Calculated properties

DFT (r2SCAN) predicts that orthorhombic S2 Ta3 [Aem2] (at 300 K) has a Λ$_{median}$ of heat-carrying phonons of 77 nm, a median group velocity of heat-carrying phonons of 2.3 km s⁻¹ and a median lifetime of the phonons responsible for heat conduction of 41 ps.

r2SCAN+rVV10 gives tetragonal Ge1 Hg1 Li2 Se4 [I$\bar{4}$2m] a phonon cutoff frequency of 388 1/cm, a highest zone-center longitudinal optical phonon frequency of 388 1/cm, an average phonon frequency ⟨ω⟩ of 188 1/cm, a Θ$_D$ from the first moment of the phonon DOS of 362 K, a largest frequency gap in the phonon band structure of 57 1/cm and a zero-point vibrational energy of 35.1 meV atom⁻¹.

r2SCAN+U gives rhombohedral Co1 Cr1 La2 O6 [R$\bar{3}$] (at 300 K) a phonon frequency at which cumulative κ$_{lat}$ reaches 50% of the total of 82 1/cm and a phonon frequency at which cumulative κ$_{lat}$ reaches 90% of the total of 333 1/cm.

r2SCAN + spin-orbit coupling predicts that monoclinic As1 Cd1 Sb1 Sn1 [Cc] (remark: The undoped crystal's own electrons and holes change the coefficient by 10 μV/K or more up to 10¹⁹ per cm³ at 300 K, up to 10¹⁹ at 600 K and up to 10²⁰ at 900 K, and the second set's often at heavier doping and lower temperature too. Those values, of which some even have their sign reversed, hang on the gap, and on giving electrons and holes the same relaxation time. r2SCAN usually makes a gap too narrow. HSE06 gives these bands a gap of 0.09 eV) has an intrinsic carrier density at 300 K of 5.1e+17 cm^-3, an intrinsic carrier density at 600 K of 2.2e+18 cm^-3 and an intrinsic carrier density at 900 K of 5.9e+18 cm^-3.

HSE06 + spin-orbit coupling gives holes in Sc11Nb3O24 [P1] a maximum power factor per unit relaxation time (PF/τ) at 300 K of 9.5 ×10¹⁰ W/(m K² s), a maximum power factor per unit relaxation time (PF/τ) at 600 K of 14 ×10¹⁰ W/(m K² s) and a maximum power factor per unit relaxation time (PF/τ) at 900 K of 14 ×10¹⁰ W/(m K² s).

r2SCAN + spin-orbit coupling gives electrons in SmF3 [Pnma] a Seebeck coefficient at 600 K and a carrier concentration of 1e+18 cm⁻³ of -774 μV/K, a Seebeck coefficient at 600 K and a carrier concentration of 1e+19 cm⁻³ of -576 μV/K, a Seebeck coefficient at 600 K and a carrier concentration of 1e+20 cm⁻³ of -378 μV/K and a Seebeck coefficient at 600 K and a carrier concentration of 1e+21 cm⁻³ of -183 μV/K.

PBEsol + spin-orbit coupling gives tetragonal Ge3 Pt1 Sr1 [I4mm] an unscreened plasma energy ħω_pl of 4.5 eV, a ⟨v_F²⟩^(1/2) of 0.74 ×10⁶ m/s, a N(E$_F$) for both spins of 0.28 per eV per atom, an electron-phonon coupling parameter λ$_{ep}$ of 0.39, a transport electron-phonon coupling constant of 0.38 and a phonon energy at which the cumulative transport electron-phonon coupling reaches half its total of 14 meV.

r2SCAN + spin-orbit coupling predicts that holes in CuGaTeSe [Cc] (remark: The undoped crystal's own electrons and holes change the coefficient by 10 μV/K or more up to 10¹⁹ per cm³ at 900 K, and the second set's often at heavier doping and lower temperature too. Those values hang on the gap, and on giving electrons and holes the same relaxation time. r2SCAN usually makes a gap too narrow. HSE06 gives these bands a gap of 1.26 eV) has a Seebeck coefficient at 900 K and a carrier concentration of 1e+18 cm⁻³ of 139 μV/K, a Seebeck coefficient at 900 K and a carrier concentration of 1e+19 cm⁻³ of 447 μV/K, a Seebeck coefficient at 900 K and a carrier concentration of 1e+20 cm⁻³ of 273 μV/K and a Seebeck coefficient at 900 K and a carrier concentration of 1e+21 cm⁻³ of 129 μV/K.

r2SCAN+rVV10 predicts that BaLa2S4 [I-42d] has an average Ba vibrational frequency ω$_{av}$ of 106 1/cm, an average La vibrational frequency ω$_{av}$ of 106 1/cm and an average S vibrational frequency ω$_{av}$ of 208 1/cm.

DFT (r2SCAN) gives FeB-type titanium monosilicide (at 300 K) a phonon frequency at which cumulative κ$_{lat}$ reaches 50% of the total of 130 1/cm and a phonon frequency at which cumulative κ$_{lat}$ reaches 90% of the total of 229 1/cm.

r2SCAN+rVV10 predicts that orthorhombic Ba1 Cu1 La1 Te3 [Pnma] (at 300 K) has a Λ$_{median}$ of heat-carrying phonons of 16 nm, a median group velocity of heat-carrying phonons of 1.4 km s⁻¹ and a median lifetime of the phonons responsible for heat conduction of 12 ps.

HSE06 + spin-orbit coupling gives monoclinic Rh1 S4 Sb1 [C2/m] an intrinsic electrical conductivity divided by the relaxation time at 900 K of 0.00036 ×10¹⁸ per Ω m s.

r2SCAN+U and HSE06 predicts that La3MoO7 [P212121] has an elastic tensor component C$_{44}$ of 82.0 GPa, an elastic tensor component C$_{55}$ of 63.8 GPa and an elastic tensor component C$_{66}$ of 49.7 GPa.

DFT (r2SCAN) gives SrCaGa4O8 [Imm2] (remark: signs depend on the cell's orientation) an ionic contribution to the electro-optic coefficient r$_{51}$ of -1.21 pm/V, an ionic contribution to the electro-optic coefficient r$_{13}$ of -1.04 pm/V, an ionic contribution to the electro-optic coefficient r$_{42}$ of -0.88 pm/V, an ionic contribution to the electro-optic coefficient r$_{23}$ of -0.54 pm/V and an ionic contribution to the electro-optic coefficient r$_{33}$ of 0.22 pm/V.

DFT (r2SCAN) predicts that orthorhombic Al1 N1 O1 Zn1 [Pmc2$_1$] has a mean energy of the longitudinal polar phonons of 76 meV.

r2SCAN+U+rVV10 predicts that CrBr3 [R-3] has a one-dimensional r.m.s. amplitude of vibration of chromium atoms at 298 K of 0.107 Å and a one-dimensional r.m.s. amplitude of vibration of bromine atoms at 298 K of 0.123 Å.